ordered Si1.5Ge1.5N4 in Pm was studied in PET-OMat-S (machine-learned potential), where its E_mix (ref. Si3N4 and Ge3N4, both P63/m) equals 14.31 meV/atom.